Calculated properties

We ran optB88-vdW//r2SCAN+rVV10 on a full inhibitor layer of butyltrihydroxysilane (bound by Si(nBu)(OH)3 → SiC4H11O3* + ½ H2) on bare Cu(111) surface (1.48 nm² slab cell, inhibitor loading 5.4 molecules/nm²) (remark: r2SCAN+rVV10 missed its lab check on layers' densities and losses) and found that its mean ΔE_rxn per molecule is -1.31 eV and its reaction energy for reinstating the most weakly bound molecule in the layer is -1.78 eV.